According to r²SCAN, a Nb substitutional on W (NbW) in copper tungstate (CuWO<sub>4</sub>) [P2<sub>1</sub>/c] (1 in 4) (remark: not the ground state) has a lattice parameter a of 5.413 Å, a unit cell dimension b of 4.637 Å, a lattice constant c of 5.622 Å, an average of the 6 shortest interatomic distances from the doping site of 1.993 Å and a ΔV/V (per-atom volumes) of -0.569 %.
According to r²SCAN, lanthanum lutetium oxide (LaLuO<sub>3</sub>) [R-3] has a lattice parameter a of 5.901 Å, a lattice constant c of 15.47 Å, a density ρ of 7.730 g/cm^3, an avg. NN distance r<sub>NN</sub> of 2.242 Å and an average distance from Lu to its 6 nearest neighbors of 2.253 Å.
According to r²SCAN, a Mn substitutional on Nb (MnNb) in NbW<sub>3</sub>Mo<sub>2</sub>C<sub>3</sub> [P3m1] (1 in 4) has a lattice parameter a of 3.050 Å, a lattice constant c of 14.02 Å, an average of the 3 shortest interatomic distances from the doping site of 1.986 Å and a ΔV/V (per-atom volumes) of -1.461 %.
According to r²SCAN, a Tl substitutional on In (TlIn) (site 2 of 2) in YSc<sub>2</sub>In<sub>3</sub>Te<sub>6</sub> [C2/m] (1 in 9) has a lattice parameter a of 7.472 Å, a unit cell dimension b of 12.88 Å, a lattice constant c of 8.340 Å, an average of the 6 shortest interatomic distances from the doping site of 3.403 Å and a ΔV/V (per-atom volumes) of 0.354 %.
According to r²SCAN, a Co substitutional on Fe (CoFe) in Fe<sub>3</sub>Pt [Pm-3n] (1 in 24) has a lattice parameter a of 4.720 Å, an average of the 14 shortest interatomic distances from the doping site of 2.733 Å and a ΔV/V (per-atom volumes) of -0.227 %.
At the r²SCAN level, Sn substituting for In (11-fold site) in Pt2In3 [P-3m1] (1 in 18) shows a lattice parameter a of 4.567 Å, a lattice constant c of 5.579 Å, an average of the 11 shortest interatomic distances from the doping site of 3.028 Å and a ΔV/V (per-atom volumes) of 0.177 %.
At the PBEsol level, an Ag substitutional on Cu (AgCu) in Co<sub>4</sub>Cu [P-6m2] (12.5% Ag) shows a lattice parameter a of 2.472 Å, a lattice constant c of 20.23 Å, an average of the 12 shortest interatomic distances from the doping site of 2.540 Å and a ΔV/V (per-atom volumes) of 1.363 %.
At the r²SCAN level, a Hf substitutional on Zr (HfZr) in YZr<sub>2</sub>Pt<sub>9</sub> [P4/mmm] (1 in 4) shows a lattice parameter a of 4.044 Å, a lattice constant c of 12.13 Å, an average of the 12 shortest interatomic distances from the doping site of 2.834 Å and a ΔV/V (per-atom volumes) of -0.185 %.
According to r²SCAN, a Sr substitutional on Ca (SrCa) (20-fold site) in Ca<sub>3</sub>PtNi<sub>8</sub> [R-3m] (1 in 9) has a lattice parameter a of 4.989 Å, a lattice constant c of 24.66 Å, an average of the 20 shortest interatomic distances from the doping site of 3.123 Å and a ΔV/V (per-atom volumes) of 0.855 %.
At the r²SCAN level, Au4In2Sb [P21/m] shows a lattice parameter a of 6.492 Å, a unit cell dimension b of 5.596 Å and a lattice constant c of 8.715 Å.
At the r²SCAN level, Bi substituting for Cu in chalcopyrite CuAlS2 [I-42d] (1 in 8) shows a lattice parameter a of 5.370 Å, a lattice constant c of 10.61 Å, an average of the 4 shortest interatomic distances from the doping site of 2.748 Å and a ΔV/V (per-atom volumes) of 4.111 %.
According to r2SCAN+D3(BJ), V substituting for Mo (site 2 of 2) in TiMo2S6 [Cm] (1 in 6) has a lattice parameter a of 12.18 Å, a unit cell dimension b of 3.214 Å, a lattice constant c of 9.579 Å, an average of the 6 shortest interatomic distances from the doping site of 2.371 Å and a ΔV/V (per-atom volumes) of -0.088 %.
According to PBEsol, a Ge substitutional on P (GeP) in Sr<sub>2</sub>CuP<sub>2</sub>O<sub>8</sub> [C2/m] (1 in 4) (remark: not the ground state) has a lattice parameter a of 11.58 Å, a unit cell dimension b of 5.058 Å, a lattice constant c of 6.706 Å, an average of the 4 shortest interatomic distances from the doping site of 1.761 Å and a ΔV/V (per-atom volumes) of 2.102 %.
According to r²SCAN, a N substitutional on O (NO) in La<sub>3</sub>BiO [R-3m] (1 in 9) has a lattice parameter a of 7.171 Å, a lattice constant c of 8.811 Å, an average of the 6 shortest interatomic distances from the doping site of 2.521 Å and a ΔV/V (per-atom volumes) of 0.245 %.
At the r²SCAN level, an Al substitutional on Sn (AlSn) (site 2 of 2) in SnTaO<sub>3</sub> [C2] (1 in 6) shows a lattice parameter a of 5.319 Å, a unit cell dimension b of 9.137 Å, a lattice constant c of 6.884 Å, an average of the 2 shortest interatomic distances from the doping site of 1.948 Å and a ΔV/V (per-atom volumes) of -2.150 %.
At the r²SCAN level, a vanadium substitutional on W in RbInW<sub>2</sub>O<sub>8</sub> [P-3m1] (1 in 6) shows a lattice parameter a of 5.853 Å, a lattice constant c of 7.601 Å, an average of the 4 shortest interatomic distances from the doping site of 1.704 Å and a ΔV/V (per-atom volumes) of -0.467 %.
According to r²SCAN, a Cd substitutional on In (CdIn) in Mg<sub>2</sub>Ni<sub>3</sub>In<sub>3</sub> [P6<sub>3</sub>/mcm] (1 in 12) has a lattice parameter a of 7.496 Å, a lattice constant c of 5.449 Å, an average of the 15 shortest interatomic distances from the doping site of 3.077 Å and a ΔV/V (per-atom volumes) of -0.347 %.
At the PBEsol level, RbLiHgF6 [P312] shows a lattice parameter a of 5.425 Å, a lattice constant c of 6.114 Å, a density ρ of 4.337 g/cm^3, an avg. NN distance r<sub>NN</sub> of 2.123 Å and a shortest interatomic distance of 2.033 Å.
At the PBEsol level, Au<sub>2</sub>SiSb<sub>5</sub>Se<sub>6</sub> [Cm] (far pair) shows a lattice parameter a of 22.21 Å, a unit cell dimension b of 7.814 Å, a lattice constant c of 8.095 Å and a shortest Si···Si pair distance d<sub>min</sub> of 5.108 Å.
According to PBEsol, a Fe substitutional on Pd (FePd) in Pd<sub>2</sub>CuAl [I4/mmm] (10% Fe) has a lattice parameter a of 3.979 Å, a lattice constant c of 6.711 Å, an average of the 12 shortest interatomic distances from the doping site of 2.651 Å and a ΔV/V (per-atom volumes) of -0.895 %.
At the r²SCAN level, a Pb substitutional on Al (PbAl) in Y<sub>2</sub>InAlN<sub>4</sub> [Pm] (1 in 4) shows a lattice parameter a of 5.530 Å, a unit cell dimension b of 3.662 Å, a lattice constant c of 6.300 Å, an average of the 4 shortest interatomic distances from the doping site of 2.422 Å and a ΔV/V (per-atom volumes) of 3.356 %.
According to PBEsol, NbCrP [P-62m] has a lattice parameter a of 6.375 Å, a lattice constant c of 3.338 Å, a density ρ of 7.459 g/cm^3, an avg. NN distance r<sub>NN</sub> of 2.416 Å and a shortest interatomic distance of 2.299 Å.
At the r2SCAN+rVV10 level, Mo2SSeTe2 [P1] shows a lattice parameter a of 3.394 Å, a unit cell dimension b of 5.847 Å and a lattice constant c of 7.209 Å.
According to HSE06, Sb substituting for Si (site 5 of 5) in CaSi2O5 [P-1] (1 in 8) has a lattice parameter a of 6.743 Å, a unit cell dimension b of 7.295 Å, a lattice constant c of 7.698 Å, an average of the 4 shortest interatomic distances from the doping site of 1.951 Å and a ΔV/V (per-atom volumes) of 5.974 %.
According to r2SCAN+D3(BJ), Mo<sub>2</sub>V<sub>2</sub>S<sub>5</sub>Se<sub>3</sub> [P1] has a lattice parameter a of 3.218 Å, a unit cell dimension b of 5.586 Å and a lattice constant c of 12.72 Å.
At the r²SCAN level, Pb<sub>4</sub>SnSe<sub>2</sub>Te<sub>3</sub> [C2/m] shows a lattice parameter a of 7.790 Å, a unit cell dimension b of 4.496 Å and a lattice constant c of 18.55 Å.
According to HSE06, CsCaHF<sub>2</sub> [P4/mmm] has a lattice parameter a of 4.540 Å, a lattice constant c of 4.612 Å, a density ρ of 3.703 g/cm^3, an avg. NN distance r<sub>NN</sub> of 2.465 Å and an average distance from F to its 2 nearest neighbors of 2.270 Å.
At the r²SCAN level, a N substitutional on P (NP) (site 3 of 3) in Ga<sub>8</sub>P<sub>6</sub>AsSb [Amm2] (16.7% N) shows a lattice parameter a of 7.705 Å, a unit cell dimension b of 7.735 Å, a lattice constant c of 10.86 Å, an average of the 4 shortest interatomic distances from the doping site of 2.063 Å and a ΔV/V (per-atom volumes) of -6.097 %.
At the r²SCAN level, Zr<sub>8</sub>CO<sub>3</sub> [C2/m] shows a lattice parameter a of 10.48 Å, a unit cell dimension b of 6.586 Å and a lattice constant c of 7.737 Å.
According to r²SCAN, BeB<sub>2</sub>C<sub>2</sub> [Pmmn] has a lattice parameter a of 5.415 Å, a unit cell dimension b of 6.134 Å and a lattice constant c of 4.683 Å.
According to r²SCAN, Nb<sub>15</sub>Rh [Pm-3m] has a lattice parameter a of 6.560 Å.
At the r²SCAN level, an In substitutional on Cu (InCu) in cuprite cuprous oxide (1 in 32) shows a lattice parameter a of 4.284 Å, an average of the 2 shortest interatomic distances from the doping site of 2.344 Å and a ΔV/V (per-atom volumes) of 2.499 %.